Computed values

Mo (space group Im-3m), ordered alloy with Ru on 1 of 16 Mo sites, neutral Mo15Ru cell of symmetry Pm-3m by PBEsol -> average lattice constant a (per host unit cell) 3.123 Å